| Crystal | Space group | System | Method | Remark | Result |
|---|---|---|---|---|---|
| one aluminum atom on free-standing monolayer 1H-TaS2 with one tantalum vacancy | - | at the saddle point for penetration through the sheet | rev-vdW-DF2 | - | distance from the sheet's mid-plane 0.13 Å; Bader charge of Al 2.19 e; Hirshfeld moment of Al 0.00 μB; net spin moment 0 μB; shortest Al-S distance 2.38 Å; deformation energy of the sheet 0.75 eV |
| Au6 Ga3 Sr2 | R-3c, rhombohedral | after r2SCAN structural relaxation | HSE06 | - | ballistic conductance per area (across the (0001) plane) 0.248 ×10¹⁵ S/m²; ballistic conductance per area (across the (10-10) plane) 0.281 ×10¹⁵ S/m²; ballistic conductance per area (across the (11-20) plane) 0.284 ×10¹⁵ S/m²; ballistic conductance per area (across the (10-11) plane) 0.283 ×10¹⁵ S/m² |
| the reaction CoH(PF3)4* → Co(PF3)4* + H* on Al/Co-terminated CoAl(110) | - | - | rev-vdW-DF2 | this method missed its lab check | activation barrier from the adsorbed reactant 0.31 eV; energy of the transition state relative to the gas-phase reactant -0.23 eV |
| amorphous oxide with a metal composition of In:Ga:Zn = 4:1:1 | - | O atom (bonded to 4 In; 2.65 Å from the defect) at an O vacancy holding one H (charge -1; as H on metal; the missing O was bonded to 4 In; nearest metals Ga at 1.7 Å, In at 1.7 Å, In at 1.8 Å, In at 3.2 Å and Zn at 3.6 Å) | r²SCAN | such values missed their lab check; a learned potential made the glass; it may ionize in a larger cell; metals trap two of the electrons, and in HSE06 such forms are almost never as stable as charge +1 | quadrupole coupling C_Q of ¹⁷O -1.66 MHz; field-gradient asymmetry η 0.38 |
| wurtzite Al0.67Sc0.33N with Mg on 4.17% of the cation sites and Si on 4.17% of the cation sites | - | stress-free, one quasi-random Al28Sc16Si2Mg2N48 cell | HSE06 | the same calculation in r2SCAN+rVV10 missed its lab check | electromechanical coupling kt² 20.8 % |
| reaction BCl2(PH3)(g) + e⁻ → BCl2(g) + PH3⁺(g) + 2e⁻ | - | - | PBE0-D3(BJ)//ωB97X-D3(BJ) | not checked against measurements | thermochemical threshold energy at 0 K 10.74 eV |
| gas-phase dissociative ionization e⁻ + Se(OMe) → Se + OCH3⁺ (rearranged) + 2 e⁻ | - | - | CCSD(T)//ωB97X-D3(BJ) | not checked against measurements | thermochemical threshold energy at 0 K 9.51 eV |
| the second intermediate in the aqueous cleavage of the Si-O bond of Si(OH)3-OSiH3 (a cluster model of SiO2) by water (helped by H2SO4) | - | 3 further explicit waters, etchant at 1 mol/L, its parts already together, associative path; at this point: adduct | B3LYP-D4/C-PCM | - | Si-O distance (bond to the leaving group) 2.010 Å |